formula  space group  method  result
FeIr5Al6  Cmmm  DFT (r2SCAN)  TD-DFT optical penetration depth δ_p at λ = 30.4 nm 18.0 nm; TD-DFT optical penetration depth δ_p at λ = 58.4 nm 7.4 nm; TD-DFT reflectivity R at λ = 30.4 nm 1.49 %; TD-DFT reflectivity R at λ = 58.4 nm 21.9 %
Ti2VO4  No. 91  r²SCAN+U  calculated E_g (direct) 1.18 eV